Computed values

1. AlCu2Ni [Cm], neutral aluminum vacancy defect (Vac_{Al}), 36-atom cell: r2SCAN+rVV10 D(E) averaged from about 0.4 eV below to about 0.4 eV above E_F 0.523 states/eV per atom